Simulation summary

Within DFT (PBEsol), Mg4HgSe5 (R-3m) (remark: without LO-TO splitting) is found to have a maximum zone-center phonon frequency (no LO-TO splitting) of 318 cm⁻¹.

Within DFT (PBEsol), TiCrIr6 (No. 123) (remark: without LO-TO splitting) is found to have a maximum zone-center phonon frequency (no LO-TO splitting) of 258 cm⁻¹.

Within DFT (PBEsol), SrTe3 (No. 113) (remark: without LO-TO splitting) is found to have a maximum zone-center phonon frequency (no LO-TO splitting) of 157 cm⁻¹.

Nb6CoPt (No. 200) was studied in PET-OMat-S (machine-learned potential) (remark: without LO-TO splitting), where its maximum zone-center phonon frequency (no LO-TO splitting) equals 295 cm⁻¹.

Within rVV10, C17Fe5PtO16 (No. 2) (remark: without LO-TO splitting) is found to have a maximum zone-center phonon frequency (no LO-TO splitting) of 2052 cm⁻¹.

Mn2Co4AlSi (R-3m) was studied in DFT (PBEsol) (remark: without LO-TO splitting), where its maximum zone-center phonon frequency (no LO-TO splitting) equals 364 cm⁻¹.

HgCdSTe (No. 160) (+1% (0001) biaxial strain) was studied in DFT (PBEsol) (remark: without LO-TO splitting), where its maximum zone-center phonon frequency (no LO-TO splitting) equals 256 cm⁻¹.

Within MACE-MPA-0+D3(BJ) (machine-learned potential), ZnAl2HfN4 (Pm) (remark: without LO-TO splitting) is found to have a maximum zone-center phonon frequency (no LO-TO splitting) of 748 cm⁻¹.